Calculated properties

Compound & Space group & Method & Result \\
\hline
intermetallic Ti₅GaAl₂ & I4/mmm, tetragonal & r2SCAN & dip position in the reflection spectrum 560 nm; reflectivity at the bottom of the spectral dip 50 % \\
CaAs₂ (calcium arsenide) & Cmcm, orthorhombic & r2SCAN & dip position in the reflection spectrum 420 nm; reflectivity at the bottom of the spectral dip 34 % \\
V2CrGa2 & C2/m & r2SCAN & (ρλ)_max (worst transport axis) 49.3 ×10⁻¹⁶ Ω m² \\
intermetallic La₂InAl₂ & P4/mbm, tetragonal & r2SCAN & unscreened free-carrier plasma energy ħω_p 2.67 eV; unscreened plasma energy (minimum over polarisation directions) 2.55 eV; lowest plasmon energy 12.11 eV; Q_LSP (−ε′/ε″) at 633 nm 0.21; solar absorptivity of the opaque material 41 %; VLT (10 nm film) 22 % \\
Ta4Co5Sb5 & I-4 & r²SCAN shifted to the HSE06 gap & static refractive index n(0) 4.06; ε_inf 16.5; index of refraction at 589 nm 5.33; Δn (long-wavelength limit) 0.014; optical anisotropy Δn (589 nm) 0.023; lowest photon energy with direct absorption coefficient α_dir ≥ 1 μm⁻¹ 1.95 eV \\
Sr3Rh7Zn2 & R-3m & r2SCAN & ΔHf -0.35 eV per atom \\
MgCu₆Si₂ (magnesium copper silicide) & P4/mmm, tetragonal & r2SCAN & imaginary dielectric function ε2 (interband only) at 3 eV 12; imaginary dielectric function ε2 (interband only) at 5 eV 6.1 \\
K₄YAc₃O₈ (potassium yttrium actinium oxide) & R-3m, rhombohedral & r2SCAN & atomic volume 19.1 Å3/atom \\